Simulation summary

Within r²SCAN+rVV10, monoclinic Tl3PmSe3 (P2_1/m) is found to have an electron density of states mass of 0.55 m_e, an effective density of conduction states at 300 K of 1e+19 per cm³, a distance to the next conduction band of 0.00 eV, a hole mass of 0.50 m_e, a hole density of states mass of 1.1 m_e and an effective density of valence states at 300 K of 2.8e+19 per cm³.